Formula & Space group & Case & Method & Result \\
\hline
Nb3S2 & I4/mmm & (001) surface & r²SCAN & DFT-r2SCAN adsorption energy of atomic hydrogen 0.46 eV \\
(110)-oriented HfTa2N surface & P4/nmm & slab: large & r²SCAN & DFT-r2SCAN adsorption energy of atomic hydrogen -1.21 eV; DFT-r2SCAN adsorption energy of atomic nitrogen -3.76 eV; r²SCAN adsorption energy difference ΔE_H* − ΔE_N* 2.55 eV \\